First-principles data

Formula  Symmetry  Theory  Width of hyperbolic range [eV]  Mean interband ε2 from 800 to 2500 nm
CeIr$_5$  P6/mmm  r2SCAN meta-GGA  0.00  82
Li$_3$Pt$_2$Si  I4$_1$/amd  r2SCAN meta-GGA  0.00  41